First-principles data

cubic CuLuO3 (Pm-3m, #221), in the LaCuO3 lattice by LDA (VWN) -> density of states within about 0.2 eV of the Fermi energy 0.221 states/eV per atom
rhombohedral S3TeZn4 (R3m, #160), at 2 GPa by HSE06 -> theoretical band-gap energy 1.21 eV
monoclinic Ag3F7Ti (Cm, #8) by LDA (remark: doubtful) -> directional harmonic mean hole mass ⟨1/mh*⟩⁻¹ 3.839 m₀
tetragonal Al3Mo2 (I4/mmm, #139), at 6 GPa by r²SCAN -> change in cell volume -3.557 %
trigonal As2MnO6 (P-31m, #162) by r²SCAN+SOC -> largest local magnetic moment (spin contribution) 4.589 Bohr magnetons, largest single-atom μ_orb (magnitude) 0.001 Bohr magnetons
ZrCo2Sb2 (P-3m1), at 3 GPa by PBEsol+DMFT -> theoretical band-gap energy 0.00 eV
hexagonal Ni3V4 (P6/mmm, #191) by r²SCAN -> C33 409.5 GPa, C44 110.6 GPa, Poisson's ratio νH in the Hill approximation 0.249, longitudinal sound velocity vl (polycrystalline) 7.315 km/s, aggregate shear-wave velocity VS 4.227 km/s, Debye characteristic temperature from elastic data 611.8 K
orthorhombic BiS4Tl2Y (Cmmm, #65), ordered, space group P2/m, 62% unlike pairs by r²SCAN -> density of states within about 0.4 eV of the Fermi energy 0.359 states/eV per atom
Sr3Mg2Li2As4 (P-3m1) by BEEF-vdW -> me* 0.40 m₀
triclinic C24H18NPS (P-1, #2), at 2 GPa by r²SCAN+D3(BJ) -> directional harmonic mean hole mass ⟨1/mh*⟩⁻¹ 3.576 m₀
Bi3AsTe6 (R3m) by SCAN+rVV10 (remark: doubtful: the gap is so narrow that the bands may be inverted) -> directional harmonic mean hole mass ⟨1/mh*⟩⁻¹ 0.109 m₀
rhombohedral CdPSSc (R3m, #160) by LDA -> theoretical direct band gap 1.974 eV
tetragonal AlAuF5 (P4/n, #85) by r²SCAN+D3(BJ) -> V/N 14.1 Å^3/atom
trigonal OTi6 (P-31m, #162), +2% [0001] uniaxial strain, lateral dimensions fixed by PBEsol -> theoretical band-gap energy 0.00 eV
orthorhombic B2FePd (Imma, #74), ISPIN = 1 by LDA -> density of states within about 0.4 eV of the Fermi energy 0.679 states/eV per atom
tetragonal Rh2ScTe2Yb (P-4m2, #115) by SCAN+rVV10 -> V/N 20.8 Å^3/atom